HfMoPtS6 (P3m1, #156) / rVV10 / compression modulus: 47 GPa
MgGa2TeSe3 (P1) / PBEsol / compression modulus: 34 GPa
La3CSb (Pm-3m, #221) / LDA / compression modulus: 73 GPa
ScNi6P4 (P-6m2, #187) / PBEsol / compression modulus: 200 GPa
Ca4Zn (I4/mmm, #139) / HSE06 / compression modulus: 20 GPa
Y2ZnFe3 (R-3m) / PBEsol / compression modulus: 107 GPa
SrCa2Cu (P4mm) / PET-OMat-S (machine-learned potential) / compression modulus: 20 GPa
CsYIn2Br3Cl3 (P1) / HSE06 / compression modulus: 6 GPa